{"compound": "ferroelectric orthorhombic hafnia", "system": "nitrogen interstitial", "method": "HSE", "shortest N–O bond length, q = +3 [angstrom]": 1.40, "shortest N–O bond length, q = +2 [angstrom]": 1.29, "shortest N–O bond length, q = +1 [angstrom]": 1.39, "shortest N–O bond length, q = 0 [angstrom]": 1.33, "shortest N–O bond length, q = -1 [angstrom]": 1.47, "shortest N–Hf bond length, q = -3 [angstrom]": 2.06}
{"compound": "PZT 50/50 (Pb₂ZrTiO₆)", "space_group": "R3m", "system": "substitutional nitrogen impurity at the oxygen site, on the 9b site with 1 Zr + 1 Ti + 1 Pb neighbours at a mean 2.19 Å", "method": "DD-RSH-CAM", "shortest N–O bond length, q = +5 [angstrom]": 1.24, "nitrogen displacement from the lattice site in the +5 charge state [angstrom]": 2.27, "shortest N–O bond length, q = +4 [angstrom]": 1.33, "nitrogen displacement from the lattice site in the +4 charge state [angstrom]": 1.84, "shortest N–Ti bond length, q = -1 [angstrom]": 1.94, "nitrogen displacement from the lattice site in the -1 charge state [angstrom]": 0.07}
{"compound": "HZO (HfZrO₄)", "space_group": "P2₁", "system": "nitrogen interstitial, an ordered alloy", "method": "HSE", "shortest N–O bond length, q = +3 [angstrom]": 1.39, "shortest N–O bond length, q = +1 [angstrom]": 1.40, "shortest N–O bond length, q = 0 [angstrom]": 1.35, "shortest N–O bond length, q = -1 [angstrom]": 1.44, "shortest N–Zr bond length, q = -3 [angstrom]": 2.06}
{"compound": "LiNbO3-type lithium tantalate", "system": "substitutional nitrogen impurity at the oxygen site", "method": "r²SCAN", "shortest N–O bond length, q = +5 [angstrom]": 1.27, "nitrogen displacement from the lattice site in the +5 charge state [angstrom]": 1.48, "shortest N–O bond length, q = +4 [angstrom]": 1.36, "nitrogen displacement from the lattice site in the +4 charge state [angstrom]": 1.52, "shortest N–O bond length, q = +2 [angstrom]": 1.36, "nitrogen displacement from the lattice site in the +2 charge state [angstrom]": 0.66}
{"compound": "paratellurite (tellurium dioxide)", "system": "substitutional nitrogen impurity at the oxygen site", "method": "DD-RSH-CAM", "remark": "this charge state isn't settled", "shortest N–O bond length, q = +5 [angstrom]": 1.19, "nitrogen displacement from the lattice site in the +5 charge state [angstrom]": 2.34, "shortest N–O bond length, q = +2 [angstrom]": 1.29, "nitrogen displacement from the lattice site in the +2 charge state [angstrom]": 0.31, "shortest N–Te bond length, q = -1 [angstrom]": 1.89, "nitrogen displacement from the lattice site in the -1 charge state [angstrom]": 0.24}
{"compound": "rhombohedral yttrium oxyfluoride", "space_group": "R-3m", "system": "nitrogen interstitial", "method": "DD-RSH-CAM", "shortest N–O bond length, q = +3 [angstrom]": 1.23, "shortest N–O bond length, q = +2 [angstrom]": 1.33, "shortest N–O bond length, q = +1 [angstrom]": 1.44, "shortest N–O bond length, q = -1 [angstrom]": 1.46}
{"compound": "C-type yttria", "system": "substitutional nitrogen impurity at the oxygen site", "method": "r²SCAN", "shortest N–O bond length, q = +3 [angstrom]": 1.28, "nitrogen displacement from the lattice site in the +3 charge state [angstrom]": 1.08, "shortest N–O bond length, q = +2 [angstrom]": 1.38, "nitrogen displacement from the lattice site in the +2 charge state [angstrom]": 0.95}